## Ni2Sn3, film, in (0001) orientation,, about 11 Å thick, with palladium in place of the outermost nickel
HSE06 hybrid DFT results
WF: 4.01 eV

## CrSnS2 (space group P-1)
DFT-LDA results
electronic density of states near the Fermi level (within about 0.4 eV): 0.493 states/eV per atom
largest on-site spin moment: 2.716 Bohr magnetons

## ZrSn2Se6 (space group P-3m1), Sb at the Se position (SbSe) (site 3 of 3), sublattice concentration 1/24
r2SCAN+rVV10 results
remark: doubtful: the moment doesn't fit the electron count, so bands are partly filled on this k-mesh
total spin moment per cell: 0.778 Bohr magnetons
largest on-site spin moment: 0.140 Bohr magnetons

## Ta2Nb2MoP5 (space group P-6m2), Hf at the Ta position (HfTa), sublattice concentration 1/6
r2SCAN-L results
electronic density of states near the Fermi level (within about 0.4 eV): 0.301 states/eV per atom

## (100) Pd2Si surface (space group P4/nmm), 5.6-Å-thick slab
r2SCAN meta-GGA results
WF: 4.57 eV
lab value: Pd2Si (P-62m): work function 5.1 eV

## As2OS2 (space group P1), sheet, 1 layer
rVV10 results
CBM depth below vacuum: 3.99 eV

## H2MnSeO5 (space group C2/c), neutral Mn-on-Se antisite, 36-atom cell
DD-RSH-CAM results
remark: not the ground state; doubtful
computed largest energy gap near the Fermi level: 2.488 eV

## post-titanite CaGe2O5, Sn at the Ca position (SnCa), sublattice concentration 1/4
GGA-PBEsol results
substitution energy: 5.30 eV

## CaYAgCu (space group F-43m), neutral Ca-on-Y antisite (CaY), relative to the pure elements, supercell of 32 atoms
r2SCAN+SOC results
defect formation enthalpy ΔHf: 0.13 eV

## InGaAl2P4 (space group P-4m2)
HSE06 hybrid DFT results
computed largest energy gap near the Fermi level: 2.212 eV
computed gap between the highest occupied and lowest unoccupied levels: 2.212 eV

## (010) V5Cu surface (space group Cmmm), 6.0-Å-thick slab
BEEF-vdW results
electronic density of states near the Fermi level (within about 0.2 eV): 1.953 states/eV per atom

## (100) Sc4SiSe3 surface (space group I4/mmm), 13.5-Å-thick slab
r2SCAN+SOC results
electronic density of states near the Fermi level (within about 0.2 eV): 0.459 states/eV per atom